Calculated properties

We ran PBE+D3(BJ) on a sheet of Hg2PBr (space group R3m) (1 layer) and found that its mean distance to the nearest neighbour is 2.578 Å, its height between the outermost atoms is 4.024 Å and its lattice constant a is 4.338 Å.
We ran PBE+D3(BJ) on a free-standing 2D crystal of Pt3SSe2Te3 (space group P3m1) (layer number N = 1) and found that its mean distance to the nearest neighbour is 2.586 Å, its height between the outermost atoms is 12.68 Å and its lattice constant a is 3.884 Å.